Computed values

NH* → H* + N* elementary step on the (110) facet of ZrAl3 in the D0₂₃ structure (Al termination) / optB88-vdW//rev-vdW-DF2 (remark: not checked against measurements) / reaction energy E_rxn, non-interacting separate adsorbates 0.18 eV
clean InN(0001)-(2×2) with In adatoms, reaction N2H4(g) → N2H3* + H* (dissociative adsorption; N2H3 goes to the In rest atom and H to the In adatom) at an adatom and the nearest rest atom (bare In and bare In), 1.30 nm² supercell / transition-state theory on HSE06-D3(BJ)//r2SCAN+rVV10 (remark: r2SCAN+rVV10 missed its lab check on barriers; its electronic state is in doubt) / log₁₀ of the rate of crossing the barrier from the gas, per free site, in s⁻¹, at p = 1 Torr and T = 550 °C 3.3 / log₁₀ of the rate of crossing the barrier from the gas, per free site, in s⁻¹, at p = 1 Torr and T = 700 °C 3.1
zircon-type ZrSiO4, antimony interstitial, in the lowest-energy configuration along its migration path / PBEsol (remark: not checked against measurements) / algebraically smallest eigenvalue of P_ij, the elastic dipole tensor, in the +3 charge state with E_F at the valence-band edge (positive if the crystal expands) 21.5 eV / intermediate principal value of the elastic dipole tensor (positive = expansive) for charge state +3, Fermi level at the VBM 31.5 eV / largest elastic dipole eigenvalue at charge +3, Fermi energy at the valence-band maximum (positive if the lattice expands) 39.3 eV
bare β-Ga2O3(010), C atom (bonded to H, N and C; one of 2 alike) of intact adsorbed pyridine, coverage 0.73 per nm² / r2SCAN on r2SCAN+rVV10 geometries (remark: the surface is metastable, as it has a lower form) / ground-state partial charge on C from Bader analysis 0.28 e / q_Bader(C) with the core hole (hole charge included) -0.78 e / ΔN_Bader of the adsorbate (core-hole state minus ground state, overestimates charge transfer) 0.20 / initial-state C 1s CLS range over like atoms (max − min) 0.18 eV
polar o-HfO2 with 12.5% of the cations replaced by Y and 3.12% of the O sites left vacant as compensation, film orientation (001), biaxial strain +2%, one Hf28Y4O62 SQS, switching path: uniform, via Pbcm, oxygen through the cation planes / r2SCAN+rVV10 (remark: this method missed its lab check; real films switch at far lower fields) / ideal coercive field from the steepest point of the switching energy profile, forward 17.9 MV/cm / intrinsic coercive field from the maximum slope of the switching path, backward 28.1 MV/cm
amorphous In-Ga-Zn oxide (In:Ga:Zn = 5:1:3), Ga atom (bonded to 4 O; 3.37 Å from the defect) at an O vacancy holding one H (charge +1; as H on metal; the missing O was bonded to 3 In and 1 Zn; nearest metals Zn at 1.9 Å, In at 2.1 Å, In at 2.2 Å, In at 2.8 Å and Zn at 3.0 Å) / LAK on r2SCAN geometries (remark: such values missed their lab check; a learned potential made the glass) / C_Q(⁷¹Ga) -19.3 MHz
freestanding (101)-oriented HfO2 thin film 8 cation layers thick, cut from the ferroelectric orthorhombic Pca2_1 phase, c as the polar axis, biaxial strain of -1.5%, no adsorbates / r2SCAN+rVV10 (remark: this method missed its lab check; it may have no barrier to the lower form; only metastable) / (d_1,2 − d_bulk)/d_bulk for cation planes numbered from the +P face 0.2 % / (d_2,3 − d_bulk)/d_bulk for cation planes numbered from the +P face -4.3 % / (d_3,4 − d_bulk)/d_bulk for cation planes numbered from the +P face -2.9 % / (d_4,5 − d_bulk)/d_bulk for cation planes numbered from the +P face 3.2 % / (d_5,6 − d_bulk)/d_bulk for cation planes numbered from the +P face 3.3 % / (d_6,7 − d_bulk)/d_bulk for cation planes numbered from the +P face 6.1 %
polar orthorhombic HfO2 (space group Pca2_1) with 6.25% of the cations replaced by Y and 6.25% by Ta, film orientation (001), biaxial strain 0%, one Hf28Y2Ta2O64 SQS, switching path: uniform, via Pbcm, oxygen through the cation planes / r2SCAN (remark: the same calculation in r2SCAN+rVV10 missed its lab check; real films switch at far lower fields) / ideal coercive field from the steepest point of the switching energy profile, forward 18.7 MV/cm / intrinsic coercive field from the maximum slope of the switching path, backward 18.6 MV/cm
rhombohedral perovskite lanthanum aluminium oxide, vacancy on the oxygen sublattice, total magnetic moment 0 μB for q = +2 and 1 μB for q = +1 / DD-r2SCAN + one-dimensional multiphonon theory with HSE06 coupling (remark: other routes probably dominate; such values missed their lab check badly, and real capture can be far faster) / electron capture cross section by direct multiphonon emission at room temperature for the defect in charge state +2 7e-16 cm²
a-In-Ga-O (cation ratio In:Ga = 1:2), Ga atom (bonded to 4 O; 3.29 Å from the defect) at an O vacancy (charge 0; the missing O was bonded to 2 In and 2 Ga; nearest metals In at 1.8 Å, Ga at 2.1 Å, Ga at 2.1 Å, In at 2.6 Å and Ga at 3.3 Å) / r2SCAN (remark: not checked against measurements; a learned potential made the glass; with the core hole its sign may differ) / ΔE_B(Ga 1s, initial state) with respect to the pristine-film Ga average 0.00 eV / Ga 1s binding energy shift in the initial-state approximation, relative to the same atom without the defect 0.21 eV
interstitial H atom close to the interface of amorphous HfO2 with single-layer WS2, 4.3 Å deep in the a-HfO2 layer measured from interface 1, with bonds to 1 Hf and 1 O when charged +1, and to 2 Hf when charged -1 / HSE06+D3(BJ) (remark: one site in one model; one charge is only metastable; this method missed its lab check) / ε(+1/0) − E_VBM (monolayer WS2) 4.37 eV / E_CBM(monolayer WS2) − ε(+1/0) -2.30 eV / +1/0 CTL referenced to the VBM of amorphous HfO2 5.66 eV / (+1/0) charge transition level below the CBM of amorphous HfO2 -0.10 eV
sapphire (aluminum(III) oxide), complex formed by substitutional zirconium on the aluminum site and substitutional silicon on the aluminum site, charge -1, spin 1/2, about C1 symmetry, nucleus: Si with 3 O at 1.74 to 1.76 Å, part of the defect, 2.5 Å from the atom with the most spin / HSE06 (remark: this charge is never the stable one; the isotropic part lacks core polarization) / ²⁹Si a_iso 88.4 MHz / axial spin-dipolar term b of the ²⁹Si A-tensor (A∥ = a_iso + 2b) -1.50 MHz
low-density a-InGaZnO4 (ρ = 4.75 g/cm³), O atom (bonded to 2 In and 1 Ga; 3.92 Å from the defect) at an O vacancy (charge +2; the missing O was bonded to 3 In and 1 Ga; nearest metals In at 2.0 Å, In at 2.2 Å, Ga at 2.4 Å, In at 2.8 Å and Zn at 3.6 Å) / r2SCAN (remark: not checked against measurements; a learned potential made the glass; includes a lasting rearrangement of the glass; without the cell's charged background, about 0.2 eV higher per unit of positive charge; with the core hole its sign may differ) / ΔE_B(O 1s, initial state) with respect to the pristine-film O average -0.17 eV / O 1s binding energy shift in the initial-state approximation, relative to the same atom without the defect 0.21 eV
BiSbTe3 [P2/m], interstitial Ta, an ordered alloy / HSE06 (remark: an unsure finite-size correction; a lower state may be missing; a charge may not be stable; this method missed its lab check on levels) / zero-phonon line for hole capture in charge state +2 0.39 eV / lattice reorganization energy λ (h⁺ capture, initial q = +2) 0.13 eV / emission peak energy for radiative hole capture in charge state +2 0.26 eV / 300 K emission peak width (FWHM) for capture of a VBM hole by the +2 charge state 0.20 eV
osmium adatom on palladium (111) / PBEsol (remark: the same calculation in r2SCAN+rVV10 missed its lab check on barriers; functionals disagree on its spin) / lowest hopping diffusion barrier 0.094 eV
ferroelectric LiTaO3 [R3c], Co on Li's site / HSE06 (remark: this method missed its lab check on levels) / free-to-bound emission linewidth at room temperature (electron capture in charge state +2) 0.72 eV
interstitial H in amorphous In-Ga-Sn-O with an In:Ga:Sn atomic ratio of 4:1:1, sample #4 (155 atoms), Fermi level at the CBM, relative to ½H2 / HISS (remark: a learned potential made the glass; the activation energy is too high, to judge by measurements on In-Ga-Zn oxides) / E_f + E_m (lowest formation energy, long-range migration barrier), q = +1 0.45 eV
bare Ge(100), with buckled dimers (p(2×2)), reaction Ti(NMe2)4 → Ti(NMe2)3* + NMe2* (dissociative adsorption), 1.28 nm² cell / rev-vdW-DF2//r2SCAN+rVV10 (remark: not checked against measurements) / reaction energy from separated reactants to product -1.44 eV / reaction energy at the most stable site found, from separated reactants to product -1.78 eV
regular Si-Si bond with added H and OH near the interface of Si4O5N2 on Si(001), distance from interface 2 into the amorphous Si4O5N2: 0.1 Å / HSE06 (remark: one site in one model; a lower state of another sort isn't counted; a lower structure may be missing; its depth differs with its charge; not checked against measurements) / passivation energy relative to molecular H2 and O2, E_F at Si mid-gap, negative when exothermic -2.73 eV / passivation reaction energy (negative if exothermic) from H2O (Fermi level at mid-gap of Si) -0.11 eV
wurtzite AlN with 8.33% Sr and 8.33% Hf on the cation sublattice, zero stress, single Al40Sr4Hf4N48 SQS, homogeneous polarization switching via the nonpolar h-BN-like phase / r2SCAN+rVV10 / mean anion travel with respect to the cation sublattice 1.172 Å / path-averaged effective charge of an anion -2.99 e
bare TiN(100), surface Ti atom (bonded to 5 N, and to I of the adsorbate; 0.1 Å below the adsorbate-free surface's top heavy atom; one of 3 alike) beside reacted SiI4 (split into I3Si (on Ti) and I (on Ti)), coverage 0.86 per nm² / RPBE ΔSCF on r2SCAN+rVV10 geometries (remark: its lab check passed, but had no case like this; other products may be lower) / XPS chemical shift of Ti 2p3/2 from the substrate component 0.16 eV
As-vacancy defect near the Al2O3–In0.5Ga0.5As(001) (cation-terminated) interface, interface 1 (Al2O3 on the upper cation-terminated (001) face of In0.5Ga0.5As), 2.0 Å into In0.5Ga0.5As, bonded to 2 Ga + 2 In / TASK (remark: one site in one model; one charge is only metastable; the same calculation in HSE06 missed its lab check) / (+3/+2) charge transition level above the VBM of In0.5Ga0.5As -0.17 eV
cubic yttrium sesquioxide (Y2O3) [Ia-3], C-type structure, uniaxial tensile stress along [110] / r2SCAN / true tensile stress at 1% strain 1.77 GPa / true tensile stress at 2.5% strain 4.27 GPa / true tensile stress at 5% strain 8.16 GPa / true tensile stress at 7.5% strain 11.6 GPa / true tensile stress at 10% strain 14.6 GPa / true tensile stress at 12.5% strain 17.0 GPa
missing O atom near the interface of a HfO2 film on GaAs(110), 0.8 Å into the amorphous HfO2 from interface 1, the upper (110) face of GaAs against HfO2, at a site bonded to 1 Ga + 2 Hf / r2SCAN (remark: one site in one model; not converged with the cell's size; the same calculation in HSE06 missed its lab check) / effective correlation energy U (negative for negative-U behavior), charge state 0 1.31 eV / effective correlation energy U (negative for negative-U behavior), charge state -1 0.01 eV